Task: estimate the r2SCAN with HSE06 band edges result for Y on Si's site in zinc-blende GeSi (F-43m) (remark: not converged with the cell's size; a charge may not be stable; this method missed its lab check on levels).
Answer: 0–0 transition energy for electron capture starting from charge state 0 0.65 eV, Franck–Condon shift for electron capture at charge 0 0.24 eV, ⟨ħω⟩ (e⁻ capture, initial q = 0) 18 meV, lower-bound Huang-Rhys factor for capture of an electron by the defect with charge 0 13.5, classical electron capture barrier for charge state 0 0.17 eV and full width at half maximum of the emission band at 300 K for electron capture at charge 0 0.27 eV

Q: What does r2SCAN meta-GGA give for a substitutional rhodium impurity at the indium site in c-In2O3 (lowest-energy configuration for each charge state) (remark: the supercell may bias an open shell's anisotropy; not checked against measurements)?
A: The minimum dE_f/dε over defect orientations for biaxial tensile strain in the (001) plane, q = +2, EF at the VBM is 21 meV/%, the (dE_f/dε_∥)_max over orientations, (001) biaxial strain, tension positive, q = +2, EF = E_VBM is 55 meV/%, the minimum ∂E_form/∂ε over orientations, uniaxial tension along [110] with lateral relaxation, charge state +2, Fermi level at Ev is -1 meV/% and the strain coefficient of the formation energy (tension positive) for uniaxial loading along [110] with free lateral relaxation, most positive over orientations, charge +2, Fermi level at EV is 36 meV/%.

Q: What does one-shot HSE06 on r2SCAN+rVV10 orbitals and geometries give for a free-standing (-101) film of 8 cation layers cut from monoclinic (P21/c) HfO2 (with 1 NH3 taken up on each face per 35 Å² cell) (remark: not checked against measurements; sensitive to the arrangement of H; the k-mesh can miss a band edge)?
A: The ionisation energy on the higher-vacuum-level side is 6.06 eV, the IE (lower-E_vac face) is 5.28 eV, the higher-vacuum-level-side electron affinity is 1.79 eV, the E_vac − E_CBM on the side where the vacuum level is lower is 1.00 eV and the calculated band gap (counting any surface states) is 4.27 eV.

Q: What does HSE06+D3(BJ)//r2SCAN+rVV10 give for Pd_2 on Si(111):CH3, one CH3 per outermost Si atom (lowest-energy isomer identified, without surface reaction) (remark: the same calculation in r2SCAN+rVV10 missed its lab check; may include a change of the surface itself; an atom lies within the surface; includes the cost of raising sunken adatoms to the surface; a much lower form may have been missed; rests on an intact structure that is metastable against reacting with the surface; a lower structure may have been missed; the heaped form may be barely stable, or a saddle)?
A: The energy gain per atom on clustering of isolated adatoms (positive if clustering is favorable) is -1.64 eV and the ΔE for detaching one adatom to infinite separation on the surface is -3.29 eV.